First-principles data

Formula	Space group	Case	Method	Result
Ba7SrPd2Au6	Fmm2	-	MACE-MPA-0 (machine-learned potential)	isotropic shear modulus μ (Hill approximation) 14.00 GPa; E_Hill 36.32 GPa; maximum zone-centre phonon frequency ω_max of the modelled cell 99.72 1/cm; mixing energy relative to Sr4PdAu3 and Ba4PdAu3 in the Pmm2 structure 4.126 meV/atom; Poisson's ratio (Hill) 0.297; longitudinal acoustic velocity (polycrystalline average) 2.532 km/s
Ag8Zn2Ga	-	(001) film, roughly 12 angstroms thick, using the ordered phase's crystallographic axes, outermost silver atoms replaced by magnesium	DFT-PBEsol	work function Φ 3.57 eV
MgTiZn2	P4/mmm	In replacing Zn, substitution level 1/16	DFT-PBEsol	substitution energy E_sub 0.17 eV
IrPtNi3Al5	P4mm	-	DFT (r2SCAN)	cell volume per atom 12.6 A^3/atom